DFT results

Task: estimate the r2SCAN result for a substitutional ruthenium impurity at the aluminum site (RuAl) in Al2MgO4 spinel.
Answer: minimum Ru–O interatomic distance in charge state +2 1.95 Å, distance of the Ru atom from the lattice site, charge +2 0.00 Å, minimum Ru–O interatomic distance in charge state +1 1.97 Å, distance of the Ru atom from the lattice site, charge +1 0.01 Å, minimum Ru–O interatomic distance in charge state 0 2.05 Å and distance of the Ru atom from the lattice site, charge 0 0.01 Å